Simulation summary

Within r2SCAN, LaMnZn11 (space group #12) is found to have a states at the Fermi level of 0.24 per eV per atom. Ba2TaS4 (space group #139) was studied in r2SCAN+rVV10, where its states at the Fermi level equals 0.28 per eV per atom.